First-principles data

When an O atom (bonded to 2 Ga and 1 Zn; 3.69 Å from the defect) at interstitial H (charge +1; as a hydroxyl; nearest metals Ga at 2.6 Å, Zn at 2.7 Å, In at 2.7 Å, In at 3.0 Å and In at 3.0 Å) in melt-quenched amorphous InGaZnO4 (quench rate 270 K/ps) is calculated with HSE06 on r²SCAN geometries (remark: such values missed their lab check; a learned potential made the glass; includes a lasting rearrangement of the glass), the oxygen-17 quadrupolar coupling C_Q is 4.77 MHz.